Computed values

Hf₂Si(101) (I4/mcm)/SrMg₂As₂(101̄1) (P3̄m1) / r2SCAN+rVV10 / shortest film–substrate distance 2.59 Å / interfacial dipole energy 0.883 eV
NbC(100) (Fm3̄m)/Ta(110) (Im3̄m) / r2SCAN+rVV10 / work of interfacial separation 4.40 J/m2 / shortest film–substrate distance 2.15 Å / contact potential -1.19 eV
Fm-3m ZrN(100) on I4/mcm CuAl2(110), fit 2 / r2SCAN+rVV10 / work of interfacial separation 1.87 J/m2 / shortest film–substrate distance 2.09 Å / contact potential -2.31 eV
Si(111) (Fd3̄m)/Cd₂GeAs₄(100) (Pnma) / r2SCAN+rVV10 / work of interfacial separation 1.77 J/m2 / shortest film–substrate distance 2.37 Å / interfacial dipole energy -0.0185 eV
film of SrF₂(110) (Fm3̄m) on Sb₂Se₃(100) (Pnma) / r2SCAN+rVV10 with HSE06 band edges / VBO (SrF₂ − Sb₂Se₃) -3.77 eV / CBO (SrF₂ − Sb₂Se₃) 3.96 eV
Fm-3m K2S(110) on Pnna GeAsSe(001) / r2SCAN+rVV10 with HSE06 band edges / VBO (K₂S − GeAsSe) 0.557 eV / CBO (K₂S − GeAsSe) 1.64 eV
interface of InGaAs (In fraction 0.375) with In₀.₁₂₅Al₀.₈₁₂₅Ga₀.₀₆₂₅As₀.₈₁₂₅P₀.₁₈₇₅, pseudomorphic on In₀.₂₅Ga₀.₇₅As(001) / HSE06 + SOC / CBO (In₀.₁₂₅Al₀.₈₁₂₅Ga₀.₀₆₂₅As₀.₈₁₂₅P₀.₁₈₇₅ − In₀.₃₇₅Ga₀.₆₂₅As) 0.534 eV / VBO (In₀.₃₇₅Ga₀.₆₂₅As − In₀.₁₂₅Al₀.₈₁₂₅Ga₀.₀₆₂₅As₀.₈₁₂₅P₀.₁₈₇₅) 0.509 eV / calculated band gap of In₀.₃₇₅Ga₀.₆₂₅As 0.770 eV / calculated band gap of In₀.₁₂₅Al₀.₈₁₂₅Ga₀.₀₆₂₅As₀.₈₁₂₅P₀.₁₈₇₅ 1.81 eV
YSi₂(001) (I4₁/amd)/HfO₂(111) (P2₁/c) / r2SCAN+rVV10 / shortest film–substrate distance 2.08 Å / interfacial dipole energy 0.692 eV